Simulation summary

ωB97X-D3(BJ) gives gaseous ZrCl3(NEtMe)⁺ (doublet, cation of: trichloro(ethylmethylamido)zirconium) a zero-point energy of 3.078 eV. ωB97M-V//r²SCAN+rVV10 predicts that SiMe3(NEt2) adsorbed on amorphous SiO2 with 4.1 Si-CH3 per nm² (coverage 0.69 per nm², intact) (remark: not checked against measurements; one small patch, and a learned potential made the glass) has an adsorption energy (negative if bound) of -0.72 eV. r2SCAN gives a defect pair of interstitial O and Sn on the Hf site in monoclinic HfO2 (charge state +1, C1 symmetry) a bond length O-O (at the defect) of 1.404 Å and a net spin moment of 1 μB. rev-vdW-DF2 predicts that NH2-covered Sc/Si-terminated ScSi(010) (c < a < b setting) (1.16 nm² of surface per periodic cell) (remark: the surface itself rearranges; lies above a mixture of thinner and denser layers in rev-vdW-DF2) has a work function (11.2 per nm²) of 2.65 eV and a mean Bader charge per adsorbate (11.2 per nm²) of -0.67 e. r²SCAN-D4//ωB97X-D3(BJ) gives the gas-phase dissociation SiF(OMe)2 → Si(OMe)2 + F (remark: not checked against measurements) a bond dissociation energy at 0 K of 4.78 eV. harmonic transition-state theory on RPBE//rev-vdW-DF2 gives the reaction Co(Me-amd)2* → Co(CH3NC(CH3)NCH2)(Me-amd)* + H* on Co(0001) (Me-amd: N,N'-dimethylacetamidinate) (remark: the reactant is unbound in this method, so this means little) a log10 of the forward rate constant in s⁻¹ (200 °C) of 3.8, a log10 of the forward rate constant in s⁻¹ (300 °C) of 5.4 and a log10 of the forward rate constant in s⁻¹ (400 °C) of 6.5. r2SCAN gives an O atom (bonded to 1 In and 2 Ga; 3.58 Å from the defect) at interstitial H (charge +1; as a hydroxyl; nearest metals In at 2.6 Å, In at 2.7 Å, Ga at 2.8 Å, In at 2.8 Å and Ga at 2.9 Å) in amorphous InGaO_x (In/Ga = 1/1) (remark: such values missed their lab check; a learned potential made the glass) a quadrupole coupling C_Q of ¹⁷O of 5.59 MHz and a field-gradient asymmetry η of 0.29. r²SCAN-D4//ωB97X-D3(BJ) predicts that RhH(CO)4 + HCOOH → Rh(HCOO)(CO)4 + H2 (gas-phase protonolysis) (remark: the same calculation in ωB97M-V missed its lab check on transition metals' reaction enthalpies) has a reaction enthalpy at 298 K of 46.2 kJ/mol. rev-vdW-DF2 predicts that the reaction Al(C2H5)2* + CuI* → Al(C2H5)2I* + Cu* on Al-terminated θ-CuAl2(001) (remark: this method missed its lab check) has an activation barrier from the separately adsorbed reactants of 0.57 eV. ωB97M-V/SMD//B3LYP-D4 with 12 explicit outer waters predicts that the binding of the HS⁻ anion to [Zn(H2O)6]²⁺ yielding [Zn(HS)(H2O)4]⁺ + 2 H2O in water (ligand, in any protonation state: sulfide) (remark: this method missed its lab check; the method's mean absolute error on like measurements is 1.8 log units) has a log10 of the binding constant at 25 °C of 5.9 and a standard Gibbs energy of reaction at 25 °C of -33.4 kJ/mol. r2SCAN gives an O atom (bonded to 2 Ga and 1 Zn at 1.85 to 1.92 Å) (the 3rd highest in coupling of 3 such) in amorphous InGaZnO_x (In/Ga/Zn molar ratio 1/3/2) (no defects, quench #7) (remark: such values missed their lab check; a learned potential made the glass) a quadrupole coupling C_Q of ¹⁷O of 3.91 MHz and a field-gradient asymmetry η of 0.06. PBEsol (partly with r²SCAN force constants) + T-matrix and Boltzmann transport gives Mo on the Ga site in zinc-blende GaP (space group F-43m, no. 216) (charge state -1, free-carrier scattering neglected, defect concentration 1 × 10²⁰ cm⁻³) (remark: the same calculation in r2SCAN missed its lab check on dopants that give free carriers; from a small supercell, whose images affect the defect strongly) a mean phonon-defect scattering rate from the mass change alone (0.5 THz) of 0.0016 ns⁻¹, a mean phonon-defect scattering rate from the mass change alone (1 THz) of 0.032 ns⁻¹, a mean phonon-defect scattering rate from the mass change alone (1.5 THz) of 0.24 ns⁻¹, a mean phonon-defect scattering rate from the mass change alone (2 THz) of 1.8 ns⁻¹ and a mean phonon-defect scattering rate from the mass change alone (3 THz) of 11 ns⁻¹.